First-principles data

## C (Fd-3m), B on C's site next to Ge on C's site, charge 0, spin 1/2, about C3v symmetry, nucleus: C with 4 C at 1.52 to 1.55 Å, 5.35 Å from the atom with the most spin, mean of 3 alike
PBEsol on HSE06 geometries results
A_iso(¹³C): 2.88 MHz
dipolar part of the ¹³C hyperfine interaction, (A∥ − A_iso)/2: 1.07 MHz
net spin within the atom's Voronoi cell: 0.007 electrons

## 4H-SiC (P63mc), As on Si's site next to Si on C's site, 4H polytype, charge 0, spin 1/2, on the hexagonal site of C and the quasi-cubic site of Si, about Cs symmetry, nucleus: C with 3 Si at 1.87 to 1.88 Å and 1 As at 1.97 Å, 1.97 Å from the atom with the most spin, mean of 2 alike
PBEsol on HSE06 geometries results
remark: this charge is never the stable one
A_iso(¹³C): 56.7 MHz
dipolar part of the ¹³C hyperfine interaction, (A∥ − A_iso)/2: 7.65 MHz
net spin within the atom's Voronoi cell: 0.092 electrons